| compound | case | theory | remark | quadrupole coupling C_Q of ¹⁷O [MHz] |
|---|---|---|---|---|
| amorphous 3:1:1 indium-gallium-zinc oxide | O atom (bonded to 2 In, 1 Ga and 1 Zn; 3.55 Å from the defect) at an O vacancy (charge +2; the missing O was bonded to 2 In and 2 Zn; nearest metals Zn at 2.2 Å, Zn at 2.7 Å, In at 2.9 Å, Ga at 3.1 Å and Ga at 3.1 Å) | LAK on r2SCAN geometries | such values missed their lab check; a learned potential made the glass | -2.59 |
| amorphous indium-zinc oxide (1:5 In:Zn) | O atom (bonded to 4 Zn; 3.72 Å from the defect) at interstitial H (charge -1; as a hydroxyl; nearest metals Zn at 2.4 Å, Zn at 2.5 Å, Zn at 2.5 Å, Zn at 2.5 Å and Zn at 2.6 Å) | LAK on r2SCAN geometries | such values missed their lab check; a learned potential made the glass; it may ionize in a larger cell; metals trap two of the electrons, and in HSE06 such forms are almost never as stable as charge +1 | 2.44 |